Simulation summary

* TaNbS4 (P-6m2), 1 + 1 superlattice: HISS calculated energy band gap 0.00 eV
* Y6ZnCdN2 (#123), 1/1 SL: DFT-HSE06 electronic DOS in a window of about ±0.4 eV centered on the Fermi energy 0.665 states/eV per atom